Calculated properties

Within r2SCAN, a Si self-interstitial (Si_i) in β-silicon nitride (ground-state structure at each charge state q) (remark: not checked against measurements) is found to have a lowest principal value of the elastic dipole (positive if it expands the crystal) (charge +2, Fermi level at the valence band top) of -0.2 eV, a middle principal value of the elastic dipole (positive if it expands the crystal) (charge +2, Fermi level at the valence band top) of 9.7 eV and a highest principal value of the elastic dipole (positive if it expands the crystal) (charge +2, Fermi level at the valence band top) of 11.4 eV.

Within HSE06, a Zr atom occupying a Ga lattice site (Zr_Ga) in monoclinic gallium oxide (ground-state structure at each charge state q) (remark: not checked against measurements) is found to have a lowest principal value of the elastic dipole (positive if it expands the crystal) (charge +1, Fermi level at the valence band top) of 8.2 eV, a middle principal value of the elastic dipole (positive if it expands the crystal) (charge +1, Fermi level at the valence band top) of 9.5 eV and a highest principal value of the elastic dipole (positive if it expands the crystal) (charge +1, Fermi level at the valence band top) of 10.9 eV.